DFT results

With DD-r2SCAN, we obtain for an In–F defect pair (In(Hf)–F(O)) in m-HfO2 (energetically preferred configuration in each charge state) (remark: not checked against measurements) an algebraically smallest eigenvalue of Pij, the elastic dipole tensor, in the 0 charge state (positive if the crystal expands) of 1.4 eV, a middle principal value of the elastic dipole tensor Pij at q = 0 (positive = expands the crystal) of 3.6 eV and a highest principal component of the elastic dipole tensor, P_max (charge state 0, positive for expansion of the host) of 6.2 eV.
With DD-r2SCAN, we obtain for a N–N defect pair (N(O)–N(O)) in theta-Al2O3 (energetically preferred configuration in each charge state) (remark: the pair may not be bound; not checked against measurements) a lowest principal elastic dipole moment at charge -2 and EF = Ev (positive sign: defect expands the lattice) of 8.3 eV, an intermediate principal value of the force dipole tensor (elastic dipole, positive for dilation of the crystal) in the -2 charge state, EF at the valence band top of 10.7 eV and a largest elastic dipole eigenvalue at charge -2, Fermi energy at the valence-band maximum (positive if the lattice expands) of 12.0 eV.